Computed values

Q: What does PBEsol on rescaled r2SCAN geometries give for cleavage fracture on a (100) plane decorated with Ir_Ti substitutional defects in titanium nitride [Fm-3m] (2.79 Ir/nm² (1 per 4 in-plane primitive cells), charge-neutral cell, cleaved between planes 2.12 Å apart, Ti and N in the outermost layer of both faces) (remark: not checked against measurements; may be of another magnetic state; may depend on the slab's thickness)?
A: The change in relaxed cleavage energy per iridium atom (energy of segregation from the crystal to the cleaved surface, negative means embrittlement) is -1.15 eV, the relaxed (W_sep − W_sep,pure)/W_sep,pure is -17.5 % and the Griffith work of fracture after relaxation (both fracture surfaces together) is 2.46 J/m^2.